According to PBEsol, Zn substituting for V (site 1 of 3) in V5S8 [C2/m] (1 in 10) has an energy of substitution of 1.70 eV.

According to SevenNet-l3i5 (machine-learned potential), a Si-for-Ge substitution (Si_Ge) in GeLa3Se2 [C2/m] (1 out of 5) has an energy of substitution of 0.39 eV.

At the HSE06 level, Pb substituting for Ta in TiTaV2Ge2 [P4mm] (1 in 4) shows an energy of substitution of 4.62 eV.

At the PBEsol level, a Sn-for-As substitution (Sn_As) in As3S4Sc8Se [R-3m] (1 out of 6) shows an energy of substitution of 2.16 eV.

According to HSE06, a H-for-O substitution (H_O) in rhombohedral lanthanum aluminate (1 out of 24) (remark: doubtful: it includes the strain energy of another functional's geometry) has an energy of substitution of 6.72 eV.

At the PBEsol level, an As-for-Bi substitution (As_Bi) in BiPSc2 [P63/mmc] (1 out of 8) shows an energy of substitution of -0.80 eV.

According to BEEF-vdW, P substituting for O (site 2 of 2) in La3BiO6 [R-3] (1 in 24) (remark: doubtful: it includes the strain energy of another functional's geometry) has an energy of substitution of 5.22 eV.

According to SevenNet-0 (machine-learned potential), Cl substituting for Se in Hg4S2SeTe [Pmm2] (1 in 4) has an energy of substitution of -0.74 eV.

According to r²SCAN, a S-for-O substitution (S_O) (site 3 of 3) in AgAuBa4O6 [Cmcm] (1 out of 12) has an energy of substitution of 1.29 eV.

According to HSE06, a Zn-for-Cu substitution (Zn_Cu) in Ba2CuO3 [Immm] (1 out of 5) (remark: doubtful: the cells may differ in a second way, such as a distortion that only some of them made, so their differences needn't come from the stated change) has an energy of substitution of -1.24 eV.

According to PBEsol, a Mg-for-Ag substitution (Mg_Ag) (next to 10 Ag and 2 Pd) in Ag7Pd2 [P-31m] (1 out of 21) has an energy of substitution of -0.81 eV.

At the r²SCAN level, a Mn-for-Co substitution (Mn_Co) in CoP2SrV [I-4m2] (1 out of 5) shows an energy of substitution of -0.04 eV.

At the r2SCAN+SOC level, a Ga-for-Zn substitution (Ga_Zn) in Au3SrZn2 [P6/mmm] (1 out of 12) (remark: doubtful: it includes the strain energy of another functional's geometry) shows an energy of substitution of -0.01 eV.

At the HSE06 level, an I-for-S substitution (I_S) in Hf2S (dihafnium sulfide) [P63/mmc] (1 out of 8) (remark: doubtful: it includes the strain energy of another functional's geometry) shows an energy of substitution of 4.19 eV.

According to r²SCAN, a Ba-for-Sr substitution (Ba_Sr) in tetragonal strontium disilicide (1 out of 10) has an energy of substitution of 0.18 eV.

According to r2SCAN+SOC, a vanadium-for-Sb substitution in Cu3SbSe4 [I-42m] (1 out of 4) (remark: doubtful: it includes the strain energy of another functional's geometry) has an energy of substitution of -1.45 eV.

According to MS1, a Bi-for-Se substitution (Bi_Se) (next to 1 Pt and 2 Sn) in PtSe6Sn2 [C2/m] (1 out of 18) (remark: doubtful: it includes the strain energy of another functional's geometry) has an energy of substitution of 1.50 eV.

At the HSE06 level, Ti substituting for As in Ag3AsO4 [P-43n] (1 in 4) shows an energy of substitution of -2.79 eV.

At the LDA level, a Ti-for-Np substitution (Ti_Np) in fluorite-type neptunium dihydride (1 out of 8) (remark: not the ground state) shows an energy of substitution of -1.68 eV.

According to BEEF-vdW, Ge substituting for Bi (8-fold site) in RuBi2O6 [C2/m] (1 in 8) (remark: doubtful: it includes the strain energy of another functional's geometry) has an energy of substitution of -0.15 eV.

According to PBEsol, a Pt-for-Al substitution (Pt_Al) in rhombohedral AlBiO3 [R3c] (1 out of 8) has an energy of substitution of 8.77 eV.

According to r2SCAN+D3(BJ)-ATM, Sn substituting for In (site 2 of 2) in BaIrIn2 [R3m] (1 in 16) has an energy of substitution of -0.38 eV.

According to optPBE-vdW, a Mg-for-Cu substitution (Mg_Cu) in T′-lanthanum cuprate (1 out of 5) (remark: doubtful: it includes the strain energy of another functional's geometry) has an energy of substitution of -3.45 eV.

According to r²SCAN, a Ga-for-Hg substitution (Ga_Hg) in CdHgSTe [I212121] (1 out of 8) has an energy of substitution of -0.21 eV.

At the SOGGA level, Sb substituting for Mo in CsMo3S3 [P63/m] (1 in 12) shows an energy of substitution of 3.54 eV.

According to SCAN+rVV10, Bi substituting for Ti (site 2 of 2) in HfTi2SiO8 [Cmm2] (1 in 4) (remark: doubtful: it includes the strain energy of another functional's geometry) has an energy of substitution of 8.73 eV.

At the PBEsol level, La substituting for Y in YGa3 [Pm-3m] (1 in 8) shows an energy of substitution of 0.39 eV.

According to r2SCAN+rVV10, an As-for-Si substitution (As_Si) in SeSi2TeZr2 [P4mm] (1 out of 8) has an energy of substitution of -0.21 eV.

At the MACE-MPA-0+D3(BJ) (machine-learned potential) level, an Ag-for-Ta substitution (Ag_Ta) in M'-yttrium tantalate (1 out of 4) shows an energy of substitution of 13.24 eV.

At the r2SCAN+rVV10 level, a Sb-for-Sn substitution (Sb_Sn) (8-fold site) in Hf5Sn4 [P63/mcm] (1 out of 16) shows an energy of substitution of -0.38 eV.

According to PBEsol, a Sb-for-Sn substitution (Sb_Sn) (4-fold site) in Ag4Ba2BiSn3 [P-4m2] (1 out of 12) has an energy of substitution of -0.08 eV.

At the PBEsol level, an As-for-P substitution (As_P) in FeHf4P [P4/mcc] (1 out of 4) shows an energy of substitution of 0.57 eV.